DFT results

When the complex formed by F at an interstitial site and substitutional F on the O site (F_{i}–F_{O}) in monoclinic IGZO in P2/m (Ga and Zn ordered in rows, charge +1, spin 1/2, on the O site with 2 Ga and 2 Zn at a mean 1.99 Å, about C1 symmetry, nucleus: F with 1 Ga at 1.83 Å, part of the defect, 4.05 Å from the atom with the most spin) is calculated with r2SCAN on HSE06 geometries (remark: in a test radical the isotropic part was over 25% off the all-electron value), the isotropic ¹⁹F hyperfine coupling constant is -1.01 MHz and the axial component b of the fluorine-19 hyperfine interaction (A∥ = a_iso + 2b) is 1.73 MHz. We ran PBEsol on HSE06 geometries on substitutional F on the C site (F_{C}) in 4H-silicon carbide in P6_3mc (4H polytype, charge +2, spin 1/2, on the quasi-cubic site of C, about Cs symmetry, nucleus: F with 2 Si at 1.87 to 1.90 Å, part of the defect, 2.5 Å from the atom with the most spin) (remark: this charge is never the stable one; in a test radical the isotropic part was over 25% off the all-electron value) and found that its isotropic ¹⁹F hyperfine coupling constant is 1858 MHz and its axial component b of the fluorine-19 hyperfine interaction (A∥ = a_iso + 2b) is 43.9 MHz. We ran DD-PBE0 on HSE06 geometries on interstitial F next to interstitial F in α-quartz SiO2 in P3221 (charge -1, spin 1/2, about C1 symmetry, nucleus: F with 1 Si at 1.66 Å, part of the defect, 3.49 Å from the atom with the most spin) (remark: this charge is never the stable one; HSE06, which gave the structure, may spread the hole too far) and found that its isotropic ¹⁹F hyperfine coupling constant is -0.34 MHz, its axial component b of the fluorine-19 hyperfine interaction (A∥ = a_iso + 2b) is 9.84 MHz and its Voronoi spin population of the atom is 0.004 electrons. We ran HSE06 on F on O's site next to a vacancy of Si in Si2N2O in Cmc21 (charge -1, spin 1, about C1 symmetry, nucleus: F with 1 Si at 1.58 Å, part of the defect, 3.01 Å from the atom with the most spin) (remark: in a test radical the isotropic part was over 25% off the all-electron value) and found that its isotropic ¹⁹F hyperfine coupling constant is -5.95 MHz and its axial component b of the fluorine-19 hyperfine interaction (A∥ = a_iso + 2b) is 2.09 MHz.